Calculated properties

Fe2O(SO4)2 [C2/m] was studied in r2SCAN+U, where its volume equals 12.4 Å³ per atom.